Simulation summary

When nitrogen incorporated in place of oxygen in the amorphous InGaZnO4 network (where the host O had bonds of 1.82 Å to Ga, 2.01 Å to Zn and 2.11 Å to In) is calculated with HSE06 (relaxed in HSE06) (remark: a learned potential made the glass; not checked against measurements, and a related check on crystals missed; the RPA puts such levels lower in energy; one site in one model), the trap depth E_c − E_t (+/−) is 0.99 eV.